First-principles data

Q: What does transition-state theory on r²SCAN+rVV10 give for the reaction Si-H* + Hf(NEtMe)4 → Si-Hf(NEtMe)3* + HNEtMe (ligand exchange on a hydrogen-ended surface) on H-terminated Si(100)-(2×1) with one H per dimer atom (1.18 nm² supercell) (remark: not checked against measurements; a lower path may exist; crowded by its periodic images; the products lie above the transition state)?
A: The log10[k(100 °C)/s⁻¹], starting from the adsorbed state is 5.0, the log10[k(200 °C)/s⁻¹], starting from the adsorbed state is 6.7, the log10[k(300 °C)/s⁻¹], starting from the adsorbed state is 7.8 and the log10[k(400 °C)/s⁻¹], starting from the adsorbed state is 8.5.

Q: What does scalar-relativistic r²SCAN give for a single gas-phase pair of neutral Mo and Pd atoms (lowest-energy electronic solution found, classical scattering integral over the repulsive part of the pair potential, Mo impact on Pd at rest, energy as E_lab) (remark: not checked against measurements)?
A: The cross-section for nuclear stopping at an energy of 190 eV is 437 eV Å², the cross-section for nuclear stopping at an energy of 570 eV is 866 eV Å², the cross-section for nuclear stopping at an energy of 1902 eV is 1700 eV Å² and the cross-section for nuclear stopping at an energy of 5705 eV is 2760 eV Å².

Task: estimate the CCSD(T)//ωB97X-D3(BJ) result for dissociative electron attachment to gas-phase POBr3 yielding Br⁻ and POBr2 (remark: not checked against measurements).
Answer: thermochemical threshold Eth(0 K) -0.47 eV

Q: What does PBEsol ΔSCF on r²SCAN+rVV10 geometries give for an N atom (in C6H19HfInN3O2; bonded to 2 C and Hf; one of 2 alike) of the adsorbed product of the step In-O-H* + Hf(NMe2)4 → In-O-Hf(NMe2)3* + HNMe2 (earlier: InMe3 binds at O-H and loses Me as CH4, then H2O replaces the grafted group's Me with OH, releasing CH4 (twice)) on low-cristobalite SiO2 (101) facet terminated by single silanols at 4.9/nm² (θ = 0.61 nm⁻²) (remark: its lab check passed, but had no case like this; the product may have lower forms)?
A: The N 1s XPS peak position on a binding-energy scale zeroed at the adsorbate-free surface's vacuum level and calibrated with one measured line is 403.84 eV.

Q: What does rev-vdW-DF2 give for the reaction Me-amd* + O* → CH3NC(CH2)NCH3* + OH* on Ru(10-11) (Me-amd: N,N'-dimethylacetamidinate) (remark: the barrier may be too low, as DFT didn't follow the whole path)?
A: The carbon-hydrogen distance in the activated complex (bond being broken) is 1.52 angstrom, the TS H···O distance (bond formation) is 1.14 angstrom, the magnitude of the TS imaginary frequency with the slab atoms held fixed is 827 cm^-1, the q_Bader(ads) at the TS is -1.24 e and the zero-point vibrational energy correction to the forward reaction barrier is -0.12 eV.

Q: What does r²SCAN+rVV10//rev-vdW-DF2 give for the reaction 1.321 NbSi2(s) + NbCl5(g) → 0.4643 Nb5Si3(s) + 5/4 SiCl4(g) (remark: this method missed its lab check, putting depositions too far uphill)?
A: The E_elec(products) − E_elec(reactants) is -0.76 eV, the Gibbs free energy change at 200 °C for gaseous reactants and products each at 1 bar is -0.82 eV, the Gibbs free energy change at 300 °C for gaseous reactants and products each at 1 bar is -0.83 eV and the Gibbs free energy change at 400 °C for gaseous reactants and products each at 1 bar is -0.84 eV.

Task: estimate the CCSD(T)//ωB97X-D3(BJ) result for the gas-phase dissociative ionization e⁻ + AlMe(O2CH) → Al(O2CH)⁺ + CH3 + 2 e⁻ (remark: not checked against measurements).
Answer: thermochemical threshold Eth(0 K) 10.13 eV

Task: estimate the r2SCAN result for interstitial H (charge +1) in a-InGaZnO (In:Ga:Zn = 3:1:1) (remark: not checked against measurements; a learned potential made the glass; without the cell's charged background, about 0.2 eV higher per unit of positive charge; with the core hole its sign may differ; some sites include a lasting rearrangement of the glass).
Answer: initial-state O 1s binding energy shift (averaged over non-hydroxyl O within 4 Å of the defect, relative to the same atoms in the defect-free structure, mean of 16 sites) 0.11 eV, defect-induced change in the average initial-state 1s binding energy of the same non-hydroxyl oxygen atoms within 4 Å of the defect (minimum across 16 sites) 0.04 eV and initial-state O 1s core-level shift (CLS) in binding energy, averaged over non-OH O within a 4 Å radius of the defect versus the same atoms in the pristine host, highest among 16 defect sites 0.17 eV

Q: What does LAK on r²SCAN geometries give for an O atom (neighbours Ga at 1.80 Å (which has 4 O), Ga at 1.84 Å (3 O), Zn at 1.97 Å (4 O); 3.05 Å from the defect) at an O vacancy (charge +1; the missing O was bonded to 1 In, 1 Ga and 1 Zn; nearest metals Ga at 1.9 Å, Zn at 2.5 Å, In at 2.6 Å, In at 3.1 Å and Ga at 3.4 Å) in a-InGaZnO (In:Ga:Zn = 3:2:1) (remark: a learned potential made the glass; it may ionize in a larger cell; this form is never the stable one in HSE06)?
A: The s-like net spin within the atom's PAW radius is 0.005 electrons and the p spin population ρp inside the atom's PAW sphere is 0.041 electrons.

Task: estimate the r²SCAN-D4//ωB97X-D3(BJ) result for the gas-phase DI process e⁻ + MoO2(NH2) → 2e⁻ + MoO2⁺ + NH2 (remark: not checked against measurements).
Answer: thermochemical threshold Eth(0 K) 12.77 eV

Task: estimate the BEEF-vdW on rescaled rev-vdW-DF2 geometries result for H substituting for one Si atom at a depth of 3.0 Å in Co/Si-terminated CoSi(100) (H sits at the side of the vacancy, whose formation is included) (remark: the same calculation in rev-vdW-DF2 missed its lab check on pure metals; the clean slab may be magnetic).
Answer: substitution energy (H taken from gaseous ½ H2, Si returned to solid Si) 2.30 eV

Q: What does r²SCAN + transition-state theory with a kT/h prefactor give for near-interfacial oxygen vacancy in the Al2O3/GaN(0001) system (2.7 Å into the amorphous Al2O3 from interface 1, the Ga face, (0001), of GaN against Al2O3, total charge +1, reaction: H in the O vacancy → the vacancy + H on a nearby anion) (remark: one path at one site in one model; not checked against measurements)?
A: The log10 of the forward rate constant (s⁻¹) from the ZPE-corrected barrier at 125 °C is -13.1, the log10 of the forward rate constant (s⁻¹) from the ZPE-corrected barrier at 400 °C is -2.3, the log10 of the ZPE-corrected reverse rate constant in s⁻¹ at 125 °C is 9.0 and the log10 of the ZPE-corrected reverse rate constant in s⁻¹ at 400 °C is 10.8.

Q: What does r2SCAN give for a Ga atom (bonded to 4 O; 3.15 Å from the defect) at interstitial H (charge +1; as a hydroxyl; nearest metals Ga at 2.4 Å, Ga at 2.5 Å, Zn at 2.9 Å, Zn at 3.1 Å and Ga at 3.2 Å) in low-density a-InGaZnO4 (ρ = 5.24 g/cm³) (remark: not checked against measurements; a learned potential made the glass; without the cell's charged background, about 0.2 eV higher per unit of positive charge; with the core hole its sign may differ)?
A: The Ga 1s BE shift (initial state only) vs. mean Ga BE of the defect-free film is -0.12 eV and the initial-state Ga 1s core-level binding energy shift relative to the same atom in the defect-free structure is -0.10 eV.

Task: estimate the HSE06 on r²SCAN geometries result for an O atom (bonded to 2 Ga and 1 Zn; 2.28 Å from the defect) at interstitial H (charge +1; as a hydroxyl; nearest metals Ga at 2.4 Å, Ga at 2.4 Å, Ga at 2.9 Å, Ga at 3.1 Å and Ga at 3.7 Å) in amorphous GaZnO_x (Ga/Zn = 1/1) (remark: such values missed their lab check; a learned potential made the glass).
Answer: ¹⁷O quadrupole coupling constant (C_Q) 4.37 MHz

Q: What does detailed balance with unit sticking on optB88-vdW//rev-vdW-DF2 give for MoF5* on the Si-terminated hexagonal MoSi2(10-11) surface (remark: the same calculation in rev-vdW-DF2 missed its lab check on binding energies; the surface itself rearranges)?
A: The base-10 logarithm of the desorption rate constant in s⁻¹ at 200 °C is -6.5, the base-10 logarithm of the desorption rate constant in s⁻¹ at 300 °C is -2.1 and the base-10 logarithm of the desorption rate constant in s⁻¹ at 400 °C is 1.0.

Task: estimate the ωB97M-V//r²SCAN+rVV10 result for the reaction Hf* + 4 Cl* + H(Me2amd)(g) → Hf vacancy + HfCl3(Me2amd)(g) + HCl(g) (Me2amd = N,N'-dimethylacetamidinate) at a top Hf atom (originally bonded to 4 O and 3 Cl) on chlorinated (-111)-oriented slab of monoclinic HfO2 with 9.2 × 10¹⁴ chlorine atoms per cm² (1.31 nm² supercell) (remark: r2SCAN+rVV10 missed its lab check on which materials etch; includes the strain of a crowded layer; may include a rearrangement of the surface).
Answer: overall reaction energy per removed atom 1.64 eV

Task: estimate the r2SCAN result for substitutional Zn on the Ga site in CuAu-type In0.5Ga0.5As (In and Ga in alternate (001) planes (the real alloy is mostly random), charge -1, atom: Ga with 4 As at 2.44 to 2.49 Å, 4.2 Å from the defect).
Answer: QTAIM atomic charge of Ga in the ground state 0.68 e and Ga Bader charge variation ΔQ with respect to the perfect lattice 0.00 e

Q: What does r2SCAN give for a near-interface Si vacancy in HfO2/Si(001) (HfO2/Si(001) interface 1 at the upper face of the Si, 8.5 Å deep in Si, site with Si coordination number 4) (remark: one site in one model; the same calculation in HSE06 missed its lab check)?
A: The thermodynamic transition level ε(+1/0) relative to the Si valence band maximum is 0.08 eV.

Task: estimate the rev-vdW-DF2 result for CH3CHC* → CH2CHC* + H* on Mo(321) (remark: not checked against measurements).
Answer: ΔrE for separately adsorbed species -0.84 eV

Task: estimate the ωB97M-V//ωB97X-D3(BJ) result for the gas-phase dissociative electron attachment e⁻ + TiCl3(OPh) → TiCl2(OPh)⁻ + Cl (remark: not checked against measurements).
Answer: thermochemical threshold Eth(0 K) 1.96 eV

Q: What does r2SCAN give for the fcc Rh(111)/Os2Al3-type Ru2Al3(110) interface (stacking from bottom to top, 15:3 coincidence cell, strain ≤ 1.5%, close-packed rows rotated by 25° from one crystal to the next) (remark: an idealized interface)?
A: The areal Bader charge density of the bottom Rh is -6.2 e/nm² and the Bader net charge per unit area, upper Ru2Al3 is 6.2 e/nm².

Q: What does scalar-relativistic r²SCAN give for a single gas-phase pair of neutral In and Re atoms (lowest-energy state found, μ > 0 for Re(δ+) polarity)?
A: The net electric dipole at a pair distance of 1.5 Å is 1.64 D, the net electric dipole at a pair distance of 1.6 Å is 0.13 D, the net electric dipole at a pair distance of 1.8 Å is 0.66 D, the net electric dipole at a pair distance of 2 Å is 0.68 D, the net electric dipole at a pair distance of 2.2 Å is 0.59 D and the net electric dipole at a pair distance of 2.4 Å is 0.59 D.

Q: What does r2SCAN give for an O atom (bonded to 1 Ga and 3 Zn; 3.79 Å from the defect) at an O vacancy holding one H (charge -1; as H on metal; the missing O was bonded to 2 Ga and 2 Zn; nearest metals Ga at 1.4 Å, Ga at 1.7 Å, Ga at 2.1 Å, Ga at 3.0 Å and Ga at 3.6 Å) in amorphous GaZnO_x (Ga/Zn = 5/1) (remark: such values missed their lab check; a learned potential made the glass; metals trap two of the electrons, and in HSE06 such forms are almost never as stable as charge +1)?
A: The ¹⁷O quadrupole coupling constant (C_Q) is -2.81 MHz and the EFG asymmetry parameter η is 0.41.

Task: estimate the ωB97X-D3(BJ) result for the transition state of the gas-phase abstraction NbF5 + SiCl3 → NbF4 + SiCl3F (doublet path).
Answer: d(Nb–F) of the breaking bond 1.96 angstrom, Mayer bond index of the breaking Nb···F bond 0.68, bond-forming Si···F distance 2.41 angstrom and Mayer bond order of the forming Si-F bond 0.17